First-principles data

formula & symmetry & functional & result \\
\hline
MgTiSiO$_5$ & Cc & r²SCAN shifted to the HSE06 gap & refractive index at 589 nm (along b) 1.89; refractive index at 589 nm (nearly perpendicular to the bc plane) 1.90; refractive index at 589 nm (at 4° from c) 2.02 \\
Rb$_2$CaCd$_2$S$_4$ & C2/m & r²SCAN+rVV10 & electron effective mass 0.31 electron masses \\